Relaxed structures from a DFT study of interstitial Li at the threading edge (a-type) dislocation in GaN (P63mc)

They can include metastable forms and reference structures, such as a clean host or a free molecule. Learned potentials proposed many of the starting structures, and made any amorphous part.

The defect in the dipole's cell (Ga340LiN340, charge -1), relaxed in r2SCAN:
681
Lattice="27.1075 0 -0.0001 1.6682 27.6389 -0.0003 0 0 10.3674" pbc="T T T"
Ga 19.435 0.151 -0.001
Ga 16.051 0.321 0.002
Ga 12.651 0.54 0.001
Ga 5.912 0.706 -0.001
Ga 9.268 0.706 0
Ga 7.598 3.471 0
Ga 21.269 19.762 0.008
Ga 12.316 20.107 0
Ga 20.626 22.141 0.029
Ga 22.758 24.97 0.004
Ga 19.313 25.142 0.006
Ga 15.894 25.416 -0.001
N 18.037 8.446 1.947
N 21.16 8.382 1.947
N 24.292 8.407 1.946
N 27.404 8.524 1.944
N 14.947 8.59 1.946
N 3.336 8.741 1.937
N 11.933 8.806 1.935
N 6.162 9.149 1.89
N 9.118 9.193 1.885
N 19.646 11.201 1.938
N 22.707 11.168 1.937
N 16.615 11.342 1.94
N 25.76 11.254 1.936
N 1.658 11.459 1.935
N 13.625 11.549 1.938
N 4.589 11.774 1.922
N 10.692 11.826 1.921
N 7.635 11.922 1.917
N 21.187 13.947 1.927
N 24.218 13.975 1.924
N 18.181 14.089 1.933
N 27.209 14.179 1.93
N 15.203 14.307 1.938
N 3.063 14.459 1.93
N 12.227 14.526 1.933
N 6.101 14.624 1.93
N 9.182 14.644 1.931
N 22.711 16.667 1.901
N 19.724 16.805 1.919
N 25.681 16.871 1.915
N 16.766 17.065 1.936
N 1.529 17.17 1.929
N 4.564 17.344 1.934
N 13.771 17.258 1.938
N 7.644 17.412 1.937
N 10.726 17.382 1.938
N 21.306 19.53 1.944
N 24.141 19.502 1.872
N 18.39 19.811 1.927
N 27.037 19.879 1.921
N 15.382 19.989 1.939
N 2.977 20.057 1.934
N 12.312 20.115 1.944
N 6.078 20.153 1.941
N 9.201 20.172 1.943
N 25.099 22.512 1.91
N 28.303 22.707 1.934
N 4.403 22.838 1.945
N 7.618 22.905 1.95
N 19.441 0.141 1.971
N 22.792 0.141 1.967
N 16.035 0.32 1.967
N 26.215 0.324 1.96
N 2.518 0.517 1.961
N 12.644 0.517 1.966
N 5.91 0.686 1.967
N 9.263 0.689 1.969
N 17.817 2.92 1.964
N 21.126 2.866 1.961
N 24.443 2.909 1.961
N 0.717 3.061 1.961
N 14.453 3.08 1.964
N 4.136 3.26 1.966
N 11.048 3.283 1.968
N 7.595 3.463 1.98
N 19.517 5.625 1.957
N 22.765 5.613 1.956
N 16.256 5.716 1.959
N 26.037 5.682 1.957
N 2.26 5.841 1.961
N 12.941 5.886 1.962
N 5.68 6.113 1.973
N 9.527 6.163 1.972
N 20.446 22.454 1.959
N 17.236 22.646 1.951
N 14.036 22.801 1.952
N 10.829 22.893 1.952
N 22.786 24.961 1.983
N 19.258 25.209 1.97
N 26.3 25.228 1.959
N 2.596 25.43 1.954
N 15.875 25.402 1.962
N 5.939 25.577 1.957
N 9.243 25.627 1.96
N 12.542 25.564 1.96
Ga 22.67 18.462 2.536
Ga 19.791 18.648 2.53
Ga 18.803 21.637 2.525
Ga 19.463 1.995 2.591
Ga 22.785 1.997 2.589
Ga 16.099 2.152 2.592
Ga 26.164 2.157 2.591
Ga 2.465 2.349 2.594
Ga 12.711 2.352 2.596
Ga 5.895 2.538 2.598
Ga 9.295 2.544 2.598
Ga 21.137 4.71 2.59
Ga 17.867 4.764 2.591
Ga 24.413 4.752 2.59
Ga 0.63 4.892 2.591
Ga 14.557 4.913 2.591
Ga 4.024 5.089 2.597
Ga 11.173 5.118 2.596
Ga 7.588 5.322 2.635
Ga 19.578 7.467 2.592
Ga 22.733 7.454 2.591
Ga 25.887 7.52 2.591
Ga 16.442 7.555 2.592
Ga 1.903 7.661 2.593
Ga 13.347 7.707 2.593
Ga 4.933 7.872 2.594
Ga 10.345 7.916 2.592
Ga 21.168 10.219 2.59
Ga 24.257 10.243 2.59
Ga 18.091 10.286 2.591
Ga 15.054 10.433 2.591
Ga 27.324 10.361 2.59
Ga 3.229 10.577 2.588
Ga 12.062 10.644 2.587
Ga 6.147 10.941 2.588
Ga 9.145 10.976 2.586
Ga 19.649 13.032 2.585
Ga 22.708 12.995 2.584
Ga 25.763 13.082 2.584
Ga 16.633 13.184 2.587
Ga 1.661 13.295 2.585
Ga 13.65 13.393 2.587
Ga 4.623 13.586 2.588
Ga 10.678 13.634 2.589
Ga 7.647 13.718 2.589
Ga 21.181 15.765 2.574
Ga 24.234 15.788 2.573
Ga 18.182 15.926 2.576
Ga 27.236 16.005 2.581
Ga 15.215 16.153 2.586
Ga 3.092 16.285 2.585
Ga 6.12 16.44 2.589
Ga 12.221 16.352 2.589
Ga 9.18 16.461 2.59
Ga 25.685 18.671 2.574
Ga 16.844 18.914 2.583
Ga 1.505 19.004 2.579
Ga 13.819 19.093 2.588
Ga 4.551 19.171 2.586
Ga 7.645 19.238 2.588
Ga 10.746 19.21 2.59
Ga 24.023 21.18 2.643
Ga 26.807 21.699 2.575
Ga 15.601 21.814 2.578
Ga 2.837 21.881 2.581
Ga 12.413 21.945 2.587
Ga 6.028 21.982 2.585
Ga 9.222 22.003 2.587
Ga 20.894 24.169 2.568
Ga 24.623 24.293 2.583
Ga 17.514 24.454 2.58
Ga 28.059 24.52 2.579
Ga 14.172 24.628 2.586
Ga 4.303 24.667 2.584
Ga 7.603 24.74 2.587
Ga 10.88 24.727 2.588
Ga 22.774 26.851 2.586
Ga 19.36 27.026 2.584
Ga 26.212 27.058 2.587
Ga 15.965 27.229 2.592
Ga 2.523 27.256 2.588
Ga 5.914 27.416 2.589
Ga 12.591 27.403 2.591
Ga 9.256 27.471 2.591
Ga 7.653 8.437 2.716
Li 21.422 21.152 2.892
N 23.559 21.302 4.43
N 21.139 4.725 4.549
N 24.414 4.771 4.548
N 0.626 4.916 4.549
N 16.45 7.549 4.538
N 19.581 7.465 4.54
N 22.733 7.454 4.539
N 25.882 7.52 4.537
N 1.888 7.654 4.532
N 13.368 7.693 4.532
N 4.903 7.849 4.523
N 10.383 7.888 4.52
N 7.658 8.147 4.51
N 21.168 10.207 4.532
N 24.263 10.231 4.531
N 18.085 10.268 4.533
N 27.333 10.345 4.53
N 15.047 10.411 4.532
N 3.24 10.559 4.527
N 12.054 10.623 4.527
N 6.165 10.898 4.505
N 9.132 10.935 4.502
N 19.638 13.007 4.525
N 22.714 12.976 4.523
N 25.782 13.062 4.523
N 16.614 13.154 4.528
N 1.68 13.277 4.525
N 13.631 13.367 4.529
N 4.642 13.561 4.519
N 10.663 13.61 4.52
N 7.649 13.696 4.516
N 21.177 15.73 4.512
N 24.259 15.761 4.506
N 18.152 15.884 4.516
N 27.245 15.997 4.519
N 15.196 16.125 4.529
N 3.105 16.266 4.524
N 12.205 16.331 4.529
N 6.126 16.425 4.525
N 9.175 16.445 4.527
N 22.717 18.405 4.464
N 19.725 18.574 4.477
N 25.639 18.697 4.503
N 16.835 18.886 4.528
N 1.493 18.99 4.522
N 13.812 19.076 4.534
N 4.547 19.161 4.53
N 7.642 19.23 4.533
N 10.741 19.199 4.535
N 18.845 21.591 4.52
N 26.697 21.696 4.529
N 15.617 21.807 4.541
N 2.807 21.882 4.537
N 12.417 21.945 4.544
N 6.019 21.985 4.54
N 9.22 22.005 4.543
N 28.048 24.534 4.544
N 4.298 24.683 4.546
N 7.601 24.754 4.548
N 19.461 2.025 4.557
N 22.79 2.025 4.555
N 16.099 2.183 4.556
N 26.167 2.189 4.552
N 2.465 2.382 4.556
N 12.709 2.382 4.56
N 5.896 2.561 4.566
N 9.293 2.566 4.567
N 17.868 4.781 4.55
N 14.563 4.933 4.551
N 4.02 5.117 4.559
N 11.177 5.142 4.56
N 7.591 5.332 4.592
N 20.953 24.248 4.557
N 24.612 24.315 4.55
N 17.523 24.473 4.555
N 14.174 24.645 4.551
N 10.879 24.74 4.55
N 22.778 26.892 4.565
N 19.364 27.07 4.557
N 26.214 27.09 4.553
N 2.523 27.287 4.551
N 15.965 27.259 4.558
N 5.914 27.44 4.555
N 12.588 27.427 4.558
N 9.255 27.491 4.557
Ga 24.043 19.573 5.138
Ga 24.92 22.476 5.138
Ga 19.437 0.17 5.186
Ga 22.791 0.17 5.181
Ga 16.038 0.346 5.19
Ga 26.21 0.354 5.181
Ga 2.516 0.547 5.182
Ga 12.649 0.54 5.186
Ga 5.911 0.704 5.183
Ga 9.268 0.705 5.184
Ga 17.815 2.941 5.183
Ga 21.125 2.883 5.181
Ga 24.443 2.933 5.18
Ga 0.714 3.091 5.181
Ga 14.456 3.104 5.183
Ga 4.135 3.292 5.181
Ga 11.052 3.312 5.182
Ga 7.597 3.471 5.184
Ga 19.519 5.633 5.18
Ga 22.764 5.623 5.179
Ga 16.261 5.724 5.178
Ga 26.033 5.695 5.177
Ga 2.253 5.854 5.174
Ga 12.95 5.895 5.173
Ga 5.682 6.137 5.17
Ga 9.526 6.192 5.169
Ga 18.038 8.438 5.182
Ga 21.159 8.379 5.181
Ga 24.29 8.403 5.181
Ga 27.401 8.515 5.181
Ga 14.954 8.575 5.182
Ga 3.33 8.723 5.181
Ga 11.945 8.784 5.18
Ga 6.198 9.094 5.161
Ga 9.093 9.138 5.157
Ga 19.642 11.189 5.182
Ga 22.708 11.159 5.181
Ga 25.767 11.242 5.181
Ga 16.608 11.324 5.181
Ga 1.667 11.443 5.178
Ga 13.619 11.528 5.179
Ga 4.611 11.748 5.175
Ga 10.677 11.799 5.175
Ga 7.639 11.898 5.173
Ga 21.182 13.93 5.179
Ga 24.226 13.96 5.179
Ga 18.168 14.067 5.181
Ga 27.219 14.169 5.175
Ga 15.191 14.286 5.179
Ga 3.081 14.439 5.177
Ga 12.214 14.505 5.18
Ga 6.111 14.609 5.178
Ga 9.178 14.629 5.179
Ga 22.716 16.636 5.182
Ga 19.7 16.76 5.181
Ga 25.672 16.88 5.168
Ga 16.76 17.046 5.178
Ga 1.536 17.154 5.174
Ga 13.766 17.24 5.183
Ga 4.57 17.331 5.179
Ga 7.646 17.403 5.181
Ga 10.724 17.37 5.183
Ga 18.423 19.775 5.191
Ga 27.001 19.863 5.168
Ga 2.96 20.046 5.177
Ga 15.399 19.971 5.186
Ga 6.074 20.148 5.181
Ga 12.32 20.106 5.184
Ga 9.203 20.168 5.183
Ga 17.279 22.634 5.189
Ga 28.241 22.701 5.168
Ga 4.384 22.844 5.177
Ga 14.06 22.801 5.183
Ga 7.616 22.912 5.18
Ga 10.839 22.897 5.182
Ga 22.768 25.009 5.195
Ga 19.264 25.246 5.208
Ga 26.281 25.25 5.178
Ga 15.889 25.416 5.187
Ga 2.585 25.452 5.178
Ga 5.937 25.595 5.18
Ga 9.247 25.641 5.182
Ga 12.551 25.577 5.183
Ga 21.261 19.178 5.323
Ga 20.317 22.586 5.324
N 26.213 0.321 7.144
N 2.517 0.515 7.144
N 12.646 0.515 7.149
N 17.816 2.92 7.148
N 21.126 2.866 7.146
N 24.443 2.909 7.145
N 0.716 3.06 7.144
N 14.453 3.079 7.148
N 4.135 3.259 7.149
N 19.517 5.625 7.141
N 22.765 5.613 7.14
N 16.256 5.716 7.143
N 26.037 5.682 7.141
N 2.259 5.841 7.145
N 12.941 5.886 7.146
N 18.037 8.447 7.131
N 21.16 8.383 7.131
N 24.292 8.408 7.13
N 27.404 8.525 7.128
N 14.947 8.59 7.13
N 3.335 8.742 7.12
N 11.933 8.806 7.119
N 6.162 9.149 7.074
N 9.117 9.193 7.069
N 19.647 11.203 7.123
N 22.707 11.171 7.121
N 16.616 11.343 7.124
N 25.759 11.258 7.121
N 1.656 11.462 7.119
N 13.625 11.548 7.121
N 4.588 11.775 7.106
N 10.692 11.826 7.105
N 7.635 11.922 7.1
N 21.187 13.953 7.11
N 24.215 13.984 7.111
N 18.182 14.092 7.118
N 27.204 14.186 7.113
N 15.203 14.306 7.121
N 3.061 14.461 7.114
N 12.227 14.526 7.117
N 6.1 14.625 7.113
N 9.181 14.644 7.114
N 22.705 16.693 7.1
N 19.721 16.819 7.107
N 25.668 16.888 7.098
N 16.765 17.063 7.117
N 1.525 17.173 7.114
N 4.562 17.344 7.118
N 13.771 17.258 7.122
N 7.642 17.412 7.121
N 10.726 17.382 7.122
N 21.28 19.529 7.088
N 24.098 19.551 7.051
N 18.393 19.804 7.112
N 27.021 19.88 7.105
N 15.383 19.988 7.123
N 2.967 20.055 7.118
N 12.312 20.115 7.127
N 6.074 20.152 7.124
N 9.199 20.172 7.127
N 20.44 22.46 7.13
N 25.004 22.487 7.085
N 17.264 22.627 7.129
N 28.268 22.697 7.117
N 4.391 22.835 7.128
N 14.044 22.798 7.134
N 7.615 22.904 7.133
N 10.83 22.892 7.135
N 26.294 25.219 7.141
N 2.591 25.425 7.137
N 15.879 25.396 7.145
N 5.937 25.575 7.14
N 9.243 25.626 7.143
N 12.544 25.562 7.144
N 19.44 0.141 7.154
N 22.791 0.141 7.151
N 16.038 0.318 7.153
N 5.909 0.685 7.151
N 9.264 0.688 7.153
N 11.049 3.283 7.152
N 7.595 3.463 7.164
N 5.679 6.113 7.156
N 9.527 6.162 7.156
N 22.788 24.964 7.167
N 19.269 25.204 7.166
Ga 19.462 1.995 7.777
Ga 22.785 1.996 7.774
Ga 16.1 2.15 7.78
Ga 26.163 2.155 7.774
Ga 2.464 2.348 7.777
Ga 12.711 2.35 7.78
Ga 5.895 2.538 7.781
Ga 9.295 2.543 7.782
Ga 21.137 4.71 7.775
Ga 17.866 4.764 7.775
Ga 24.413 4.752 7.774
Ga 0.629 4.892 7.775
Ga 14.558 4.913 7.776
Ga 4.023 5.089 7.781
Ga 11.173 5.117 7.78
Ga 7.588 5.322 7.818
Ga 19.578 7.468 7.776
Ga 22.733 7.455 7.775
Ga 25.887 7.521 7.775
Ga 16.442 7.556 7.777
Ga 1.902 7.662 7.777
Ga 13.347 7.707 7.777
Ga 4.933 7.873 7.778
Ga 10.345 7.916 7.776
Ga 21.168 10.221 7.774
Ga 24.256 10.245 7.774
Ga 18.091 10.287 7.776
Ga 15.054 10.434 7.775
Ga 27.322 10.363 7.774
Ga 3.227 10.579 7.771
Ga 12.062 10.644 7.771
Ga 6.146 10.942 7.771
Ga 9.144 10.976 7.77
Ga 19.65 13.035 7.772
Ga 22.706 12.999 7.77
Ga 25.76 13.088 7.77
Ga 16.634 13.185 7.773
Ga 1.657 13.3 7.768
Ga 13.65 13.393 7.771
Ga 4.621 13.587 7.772
Ga 10.678 13.635 7.773
Ga 7.646 13.719 7.772
Ga 21.178 15.773 7.767
Ga 24.228 15.801 7.77
Ga 18.184 15.93 7.774
Ga 27.224 16.017 7.763
Ga 15.215 16.152 7.771
Ga 3.087 16.287 7.769
Ga 6.118 16.441 7.772
Ga 12.22 16.352 7.774
Ga 9.18 16.461 7.774
Ga 22.662 18.502 7.783
Ga 19.781 18.67 7.798
Ga 25.647 18.701 7.752
Ga 16.841 18.91 7.771
Ga 1.49 19.007 7.765
Ga 13.819 19.094 7.774
Ga 4.545 19.172 7.769
Ga 7.643 19.239 7.772
Ga 10.745 19.211 7.774
Ga 18.844 21.598 7.789
Ga 26.743 21.695 7.751
Ga 15.614 21.813 7.769
Ga 2.818 21.88 7.76
Ga 12.416 21.945 7.77
Ga 6.022 21.982 7.767
Ga 9.221 22.003 7.77
Ga 20.937 24.144 7.825
Ga 24.618 24.283 7.77
Ga 17.521 24.44 7.772
Ga 28.054 24.513 7.764
Ga 14.175 24.626 7.772
Ga 4.3 24.664 7.767
Ga 7.602 24.739 7.77
Ga 10.88 24.726 7.772
Ga 22.773 26.852 7.778
Ga 19.364 27.019 7.789
Ga 26.21 27.052 7.77
Ga 15.968 27.224 7.777
Ga 2.521 27.253 7.771
Ga 5.913 27.414 7.773
Ga 12.591 27.402 7.775
Ga 9.256 27.47 7.775
Ga 7.652 8.437 7.9
Ga 23.829 21.216 7.871
N 19.46 2.015 9.742
N 22.79 2.022 9.74
N 16.104 2.17 9.742
N 26.168 2.192 9.735
N 2.466 2.385 9.739
N 12.71 2.382 9.743
N 5.896 2.562 9.75
N 21.138 4.723 9.733
N 17.869 4.777 9.734
N 24.413 4.771 9.732
N 0.626 4.918 9.732
N 14.565 4.929 9.735
N 4.02 5.119 9.742
N 11.178 5.142 9.744
N 16.451 7.549 9.722
N 19.581 7.465 9.723
N 22.733 7.455 9.723
N 25.881 7.521 9.72
N 1.886 7.656 9.715
N 13.37 7.692 9.716
N 4.903 7.85 9.706
N 10.383 7.888 9.703
N 7.658 8.147 9.694
N 21.168 10.209 9.716
N 24.261 10.234 9.715
N 18.087 10.27 9.717
N 27.33 10.349 9.714
N 15.049 10.412 9.716
N 3.24 10.559 9.71
N 12.055 10.622 9.71
N 6.164 10.898 9.689
N 9.133 10.935 9.686
N 19.643 13.014 9.709
N 22.711 12.983 9.707
N 25.771 13.074 9.708
N 16.621 13.16 9.713
N 1.679 13.276 9.708
N 13.633 13.366 9.713
N 4.641 13.561 9.703
N 10.663 13.609 9.704
N 7.649 13.696 9.7
N 21.177 15.747 9.694
N 24.23 15.795 9.698
N 18.174 15.902 9.708
N 27.245 15.991 9.701
N 15.198 16.122 9.714
N 3.106 16.264 9.707
N 12.206 16.33 9.713
N 6.127 16.424 9.709
N 9.175 16.444 9.711
N 22.646 18.51 9.689
N 19.771 18.626 9.709
N 25.662 18.68 9.678
N 16.816 18.873 9.71
N 1.502 18.988 9.707
N 13.805 19.074 9.718
N 4.552 19.159 9.713
N 7.643 19.229 9.717
N 10.738 19.198 9.719
N 23.753 21.303 9.689
N 18.72 21.598 9.721
N 26.769 21.701 9.705
N 15.579 21.812 9.726
N 2.832 21.883 9.716
N 12.403 21.946 9.726
N 6.026 21.985 9.722
N 9.218 22.005 9.725
N 24.639 24.321 9.737
N 17.516 24.477 9.739
N 28.06 24.541 9.729
N 14.17 24.648 9.736
N 4.302 24.686 9.73
N 10.877 24.742 9.734
N 7.602 24.755 9.732
N 26.219 27.097 9.734
N 2.526 27.291 9.734
N 15.965 27.259 9.741
N 5.915 27.442 9.738
N 12.587 27.429 9.741
N 9.255 27.492 9.74
N 9.293 2.567 9.751
N 7.591 5.332 9.776
N 20.984 24.145 9.778
N 22.78 26.877 9.752
N 19.376 27.024 9.753
Ga 6.198 9.094 10.345
Ga 9.094 9.138 10.341
Ga 22.677 16.731 10.348
Ga 25.673 16.875 10.348
Ga 24.076 19.56 10.322
Ga 18.407 19.787 10.35
Ga 27.011 19.865 10.343
Ga 25.033 22.493 10.321
Ga 28.281 22.707 10.345
Ga 22.788 0.163 10.363
Ga 26.213 0.358 10.364
Ga 2.518 0.55 10.365
Ga 17.816 2.935 10.366
Ga 21.124 2.879 10.364
Ga 24.443 2.932 10.363
Ga 0.715 3.092 10.364
Ga 14.46 3.097 10.366
Ga 4.136 3.293 10.365
Ga 11.053 3.312 10.366
Ga 19.519 5.632 10.363
Ga 22.763 5.622 10.363
Ga 16.262 5.723 10.362
Ga 26.032 5.695 10.361
Ga 2.252 5.856 10.357
Ga 12.952 5.893 10.357
Ga 5.683 6.137 10.354
Ga 9.527 6.192 10.352
Ga 18.039 8.44 10.365
Ga 21.159 8.38 10.365
Ga 24.289 8.405 10.364
Ga 27.399 8.517 10.364
Ga 14.955 8.575 10.365
Ga 3.33 8.723 10.364
Ga 11.946 8.783 10.363
Ga 19.643 11.195 10.365
Ga 22.707 11.165 10.364
Ga 25.763 11.249 10.363
Ga 16.611 11.329 10.364
Ga 1.667 11.443 10.362
Ga 13.62 11.527 10.363
Ga 4.611 11.748 10.358
Ga 10.677 11.799 10.359
Ga 7.639 11.898 10.357
Ga 21.183 13.952 10.361
Ga 24.214 13.986 10.359
Ga 18.177 14.084 10.361
Ga 27.219 14.167 10.358
Ga 15.193 14.285 10.362
Ga 3.081 14.438 10.36
Ga 12.216 14.505 10.364
Ga 6.111 14.608 10.362
Ga 9.179 14.629 10.363
Ga 19.733 16.836 10.354
Ga 16.765 17.044 10.361
Ga 1.535 17.152 10.356
Ga 13.768 17.24 10.365
Ga 4.571 17.33 10.362
Ga 7.646 17.402 10.364
Ga 10.724 17.369 10.366
Ga 2.967 20.047 10.359
Ga 15.394 19.976 10.364
Ga 6.076 20.148 10.364
Ga 9.202 20.168 10.366
Ga 17.265 22.637 10.357
Ga 4.397 22.846 10.359
Ga 14.045 22.803 10.365
Ga 7.618 22.913 10.364
Ga 10.833 22.898 10.365
Ga 26.291 25.26 10.361
Ga 2.591 25.458 10.361
Ga 5.939 25.597 10.363
Ga 9.247 25.643 10.366
Ga 12.55 25.579 10.366
